Within DFT-PBE, palladium silicide (#62) (remark: without LO-TO splitting) is found to have a highest Γ-point phonon frequency of 406 cm-1.
Hf3ZrO8 (Pmm2) (+2.25% biaxial strain in the (100) plane) was studied in DFT-PBEsol, where its lattice parameter a equals 3.500 angstrom, its unit-cell edge length b equals 7.281 angstrom, its unit-cell edge length c equals 5.258 angstrom, its density equals 9.352 g cm⁻³, its avg. NN distance rNN equals 2.050 angstrom and its shortest Zr nearest-neighbour distance equals 2.048 angstrom.